{"formula": "thermal ALD of RuSi on Ru/Si-terminated CsCl-type RuSi(110) from Ru(Me-amd)2(CO)2, then SiH3N(CH3)2", "case": "doses: 10 Pa for 2 s then 100 Pa for 10 s, with 5 s purges, Me-amd: N,N'-dimethylacetamidinate", "xc": "a mean-field microkinetic model on rev-vdW-DF2 (worse than guessing on published processes)", "remark": "this model missed its lab check; growth from the precursor alone may be false; the model has no sink for the precursor's carbon, so any that stays limits growth; no growth of RuSi, with solid C favoured; that may be false, as this functional puts deposition too far uphill", "net areal density of Ru atoms added per cycle at 200 °C [atoms/nm²]": 0.00, "net areal density of Si atoms added per cycle at 200 °C [atoms/nm²]": 0.00, "net areal density of Ru atoms added per cycle at 300 °C [atoms/nm²]": 0.013, "net areal density of Si atoms added per cycle at 300 °C [atoms/nm²]": 0.020}
{"formula": "amorphous mixed oxide of indium, gallium and zinc in the atomic proportions 2:1:3", "case": "O atom (bonded to 1 In and 3 Zn; 3.21 Å from the defect) at interstitial H (charge -1; as a hydroxyl; nearest metals Zn at 2.5 Å, Zn at 2.6 Å, In at 2.7 Å, In at 2.9 Å and Zn at 2.9 Å)", "xc": "LAK on r2SCAN geometries", "remark": "such values missed their lab check; a learned potential made the glass; it may ionize in a larger cell; metals trap two of the electrons, and in HSE06 such forms are almost never as stable as charge +1", "nuclear quadrupole coupling constant C_Q of ¹⁷O [MHz]": 2.62}
{"formula": "anatase-phase TiO2 in which tellurium replaces 4 of the titanium atoms in 8 formula units", "case": "single SQS, zero stress, space group P1, ideal anatase axes with a ≤ b, single domain at 0 K and constant strain", "xc": "DFT-PBEsol", "remark": "the same calculation in r2SCAN+rVV10 missed its lab check; the anatase cell is partly reconstructed; functionals give different forms of the anatase cell; the cell is polar, so this may be a frozen ferroelectric's response", "large-signal permittivity along c over ±1 MV/cm": 37.8, "ΔPc at 1 MV/cm (E ∥ c, stiffer sense) [μC cm⁻²]": 3.12, "energy storage density at 1 MV/cm in the stiffer direction along the c axis [J/cm³]": 1.52, "field-induced polarization at 1 MV/cm along c (softer field polarity) [μC cm⁻²]": 3.40, "volumetric energy density stored on charging to 1 MV/cm along c with the softer bias polarity [J/cm³]": 1.74}
{"formula": "amorphous mixed oxide of indium, gallium and zinc in the atomic proportions 3:1:2", "case": "O atom (neighbours Ga at 1.87 Å (which has 3 O), In at 2.06 Å (5 O), In at 2.15 Å (6 O); 3.54 Å from the defect) at an O vacancy holding one H (charge -1; as H on metal; the missing O was bonded to 2 In, 1 Ga and 1 Zn; nearest metals Ga at 1.9 Å, Zn at 1.9 Å, In at 2.1 Å, In at 2.3 Å and In at 3.7 Å)", "xc": "r2SCAN ΔSCF", "remark": "not checked against measurements; a learned potential made the glass; metals trap two of the electrons, and in HSE06 such forms are almost never as stable as charge +1; without the cell's charged background, about 0.2 eV higher per unit of positive charge", "O 1s core-level shift (CLS) from the mean O binding energy in the pristine film [eV]": -0.16}
{"formula": "gas-phase dissociative ionization e⁻ + InEtCl → InEt + Cl⁺ + 2 e⁻", "xc": "r2SCAN-D4//ωB97X-D3(BJ)", "remark": "not checked against measurements", "thermodynamic energy threshold E_thr at 0 K [eV]": 16.17}
{"formula": "F2 adsorbed on Cl-terminated Ge(100)-(2×1) with one Cl per dimer atom", "case": "coverage 0.78 per nm², reacted: split into 2 × F (on Ge), 1 F-F bond opened", "xc": "r2SCAN+rVV10", "remark": "not checked against measurements; other products may be lower", "E_ads for reactive adsorption from the gas phase (negative if exothermic) [eV]": -6.53}
{"formula": "a-Si3N4 with an areal density of 4.3 per nm² for NH2 and 4.3 per nm² for NH", "case": "reaction N-H* + MoCl5 → N-MoCl4* + HCl at a full inhibitor layer of butylamine (bound by BuNH2 → C4H11N*; 1.7 per nm²), less one molecule per cell,, 10 Pa gas pressure, 1.16 nm² cell", "xc": "transition-state theory on optB88-vdW//r2SCAN+rVV10", "remark": "not checked against measurements; an unconfirmed saddle; its edge-sharing tetrahedra may be unusually reactive; one patch of a glass that a learned potential made; the slab has a lower form; with estimated vibrations", "activation energy of the reaction from the adsorbed state, from the local Arrhenius slope at 400 °C [eV]": 0.46, "log k (base 10, k in s⁻¹) for the surface reaction from the adsorbed state at 400 °C": 9.8, "log10 of the backward rate constant (s⁻¹) at 400 °C": 9.9, "log10 of the reactive uptake coefficient at 400 °C": 0.0}
{"formula": "RuAl(110) (clean surface)", "case": "B atom (bonded to 4 H and B, and to Ru of the surface) of intact adsorbed B2H6, adsorbate coverage of 1.00 per nm²", "xc": "r2SCAN on r2SCAN+rVV10 geometries", "remark": "at best metastable, as a reacted form is lower", "ground-state QTAIM charge of B [e]": 1.62, "QTAIM charge of B in the presence of the core hole, including the hole's charge [e]": -0.35, "core-hole-induced increase in the adsorbate's Bader electron count (overestimates CT)": 0.82}
{"formula": "the reaction TiF2* → TiF* + F* on Al-terminated γ-TiAl(110)", "xc": "optB88-vdW//rev-vdW-DF2", "remark": "the same calculation in rev-vdW-DF2 missed its lab check", "forward activation barrier from the adsorbed reactant [eV]": 1.13}
{"formula": "m-ZrO2", "case": "rhodium dopant on a zirconium site (RhZr), total magnetization (μB): 1 for q = 0, 0 for q = -1", "xc": "DD-r2SCAN", "remark": "such values missed their lab check", "Franck–Condon relaxation energy in charge state 0 after a vertical transition from charge state -1 [eV]": 0.79, "S (q = 0, from the q = -1 geometry)": 13, "effective phonon frequency ħΩ for charge state 0 in the 0/-1 configuration coordinate diagram [meV]": 52, "Franck–Condon relaxation energy in charge state -1 after a vertical transition from charge state 0 [eV]": 0.87, "S (q = -1, from the q = 0 geometry)": 14, "effective phonon frequency ħΩ for charge state -1 in the 0/-1 configuration coordinate diagram [meV]": 53}
{"formula": "bcc Mo Σ33(118)[1-10] STGB", "xc": "RPBE", "remark": "the same calculation in r2SCAN missed its lab check", "grain boundary energy [J/m^2]": 1.783}
{"formula": "clean copper (111) versus OH-terminated amorphous HfO2 (6.7 OH/nm²)", "case": "initial uptake of (cyclopentadienyl)tris(dimethylamido)hafnium after the inhibitor diethyl sulfide (100 Pa; a full layer wherever it stays), precursor partial pressure 10 Pa", "xc": "transition-state theory on r2SCAN+rVV10 (no better than guessing on published processes)", "remark": "this method missed its lab check on sticking probabilities; first steps on ideal surfaces, not a film's selectivity; one patch of a glass that a learned potential made; this approach missed its lab check on selectivity; uptake on Cu(111) is rough", "base-10 logarithm of the uptake rate on Cu(111) relative to HfO2 at 150 °C": 0.0, "base-10 logarithm of the uptake rate on Cu(111) relative to HfO2 at 250 °C": -12.5, "base-10 logarithm of the uptake rate on Cu(111) relative to HfO2 at 350 °C": -0.8}
{"formula": "RhAl", "sg": "Pm-3m", "case": "slip by 1/2[1-11] on (110), under 2% compressive biaxial strain in the plane", "xc": "LDA on r2SCAN geometries", "remark": "not checked against measurements", "GSFE at full slip (normal relaxation only) [mJ/m²]": 1187}
{"formula": "gaseous In(CH3)2Cl", "xc": "ωB97X-D3(BJ)", "molecular dipole moment [D]": 3.84}
{"formula": "Langmuir–Hinshelwood step Al(CH3)2* + WBr5* → Al(CH3)2Br* + WBr4* on W(110)", "xc": "harmonic transition-state theory on r2SCAN+rVV10//rev-vdW-DF2", "remark": "the same calculation in rev-vdW-DF2 missed its lab check on barriers; close to its periodic image, so may depend on the cell's size; only an estimate, as no saddle converged; a reactant or product has no intact minimum", "log10(kf/s⁻¹) at 200 °C, per site at unit coverages": 13.0, "log10(kf/s⁻¹) at 300 °C, per site at unit coverages": 13.1, "log10(kf/s⁻¹) at 400 °C, per site at unit coverages": 13.1}
{"formula": "gaseous InCl2(NMe3)", "case": "name: dichloro(trimethylamine)indium", "xc": "binary-encounter-Bethe (BEB) theory on Hartree-Fock orbitals with an ωB97M-V threshold", "remark": "not checked against measurements", "electron-impact total ionization cross section (TICS) at 8 eV [Å²]": 0.0386, "electron-impact total ionization cross section (TICS) at 10 eV [Å²]": 0.350, "electron-impact total ionization cross section (TICS) at 12 eV [Å²]": 0.797, "electron-impact total ionization cross section (TICS) at 15 eV [Å²]": 2.92, "electron-impact total ionization cross section (TICS) at 20 eV [Å²]": 7.20, "electron-impact total ionization cross section (TICS) at 30 eV [Å²]": 13.4}
{"formula": "adsorbate-free Ir(111)", "case": "O atom (bonded to C, and to Ir of the surface) of intact adsorbed acetone, adsorbate coverage of 0.98 per nm²", "xc": "PBEsol ΔSCF on r2SCAN+rVV10 geometries", "O 1s XPS peak position on a Fermi-referenced binding-energy scale calibrated with one measured line [eV]": 531.98}
{"formula": "free-standing monolayer h-BN with a four-atom hole (one N and its three neighbours) whose 6 rim atoms each carry one H", "case": "in a periodic sheet of 74 atoms", "xc": "HSE06-D3(BJ) on r2SCAN+rVV10 geometries", "calculated gap between the filled and empty levels at Γ [eV]": 5.49}
{"formula": "second transition state in the aqueous cleavage of the Si-Si bond of SiH(SiH3)(OH)-SiH3 (a cluster model of silicon) by water (helped by H3PO4)", "case": "3 further explicit waters, etchant at 1 mol/L, associative path; at this point: Si-Si breaks and 2 H transfers", "xc": "B3LYP-D4/C-PCM", "Si–Si_LG distance (LG: leaving group) [Å]": 3.085, "unsigned wavenumber of the imaginary mode [cm^-1]": 77}
{"formula": "amorphous In-Ga-Zn oxide (In:Ga:Zn = 1:2:1)", "case": "O atom (bonded to 1 In, 1 Ga and 2 Zn; 3.97 Å from the defect) at an O vacancy holding one H (charge +1; as H on metal; the missing O was bonded to 1 In, 1 Ga and 1 Zn; nearest metals Ga at 1.7 Å, Zn at 1.9 Å, In at 2.9 Å, Zn at 3.5 Å and Ga at 3.5 Å)", "xc": "LAK on r2SCAN geometries", "remark": "such values missed their lab check; a learned potential made the glass; includes a lasting rearrangement of the glass", "nuclear quadrupole coupling constant C_Q of ¹⁷O [MHz]": 2.49}
{"formula": "SiHCl2/t-WSi2(112) (Si-terminated)", "xc": "rev-vdW-DF2", "remark": "some starts fell apart, so it may be short-lived", "nearest-neighbor distance from adsorbate Si to surface Si [Å]": 2.34, "Cl–Si bond length in the adsorbate [Å]": 2.08, "Si–H bond length in the adsorbate [Å]": 1.49}
{"formula": "gaseous bis(dimethylamino)silane (SiH2(NMe2)2)", "case": "Si atom (bonded to 2 H and 2 N), isolated, in vacuum", "xc": "r2SCAN on r2SCAN+rVV10 geometries", "ground-state QTAIM charge of Si [e]": 2.86, "QTAIM charge of Si in the presence of the core hole, including the hole's charge [e]": 2.44}
{"formula": "AsOBr⁻ + O dissociation channel of electron attachment to an isolated AsO2Br molecule", "xc": "B2GP-PLYP-D3(BJ)//ωB97X-D3(BJ)", "remark": "not checked against measurements", "thermodynamic energy threshold E_thr at 0 K [eV]": 1.05}
{"formula": "added Ru atom in a-ZrO2", "case": "q = +2, mean over supercells", "xc": "DFT (r2SCAN)", "remark": "a learned potential made the glass; an electronic state is unsure", "Bader charge on the ruthenium (Ru) atom at the migration transition state [e]": 0.99, "total magnetization at the diffusion saddle point [Bohr magnetons]": 0, "nearest-neighbour distance of Ru at the migration saddle point [Å]": 1.91, "host strain energy at the saddle point of the hop [eV]": 4.22}